Computed values

mBEEF predicts that LaCuPO in R-3m has a density of states within about 0.2 eV of the Fermi level of 0.464 states/eV per atom.
TM gives CrCo3 in Pmmm (remark: doubtful) a density of states within about 0.2 eV of the Fermi level of 1.248 states/eV per atom, a mean Fermi velocity of 2.660 10⁵ m/s, a spin polarisation near the Fermi level of -33.23 % and a largest spin moment on one atom of 1.504 μB.
optB88-vdW predicts that Ni2CuIn2 in P-3m1 has a density of states within about 0.2 eV of the Fermi level of 0.569 states/eV per atom.
DFT-PBEsol gives Ti2Fe2RhPdAl2 in P-4m2 a density of states within about 0.2 eV of the Fermi level of 0.495 states/eV per atom, a spin polarisation near the Fermi level of 1.71 % and a largest spin moment on one atom of 0.473 μB.
SCAN predicts that anti-CdI2-type Ti2O (-3% uniaxial strain along [1-100], other dimensions held) has a density of states within about 0.2 eV of the Fermi level of 0.327 states/eV per atom and a mean Fermi velocity of 4.149 10⁵ m/s.
DFT-r2SCAN predicts that SrIr3Zn2 in P6/mmm has a density of states within about 0.2 eV of the Fermi level of 1.021 states/eV per atom.
OFR2 predicts that Hf2MnCo3 in R-3m has a density of states within about 0.2 eV of the Fermi level of 1.093 states/eV per atom, a spin polarisation near the Fermi level of -3.51 % and a largest spin moment on one atom of 2.307 μB.
DFT-PBEsol gives LuNdO2 in R-3m (on the lattice of GdNdO2) a density of states within about 0.2 eV of the Fermi level of 1.496 states/eV per atom, a mean Fermi velocity of 1.086 10⁵ m/s, a spin polarisation near the Fermi level of 80.49 % and a largest spin moment on one atom of 3.270 μB.
AM05 gives RuRh2Ga3 in P4/mmm a density of states within about 0.2 eV of the Fermi level of 0.305 states/eV per atom.
DFT-r2SCAN gives Sc4FeZnAlGa in R3m a density of states within about 0.2 eV of the Fermi level of 0.464 states/eV per atom.
DFT (LDA) gives Ce2N2Cl5 in Cmmm a density of states within about 0.2 eV of the Fermi level of 1.253 states/eV per atom.
AM05 gives NaTiS2 in P-3m1 (at 10 GPa) a density of states within about 0.2 eV of the Fermi level of 0.458 states/eV per atom and a mean Fermi velocity of 4.044 10⁵ m/s.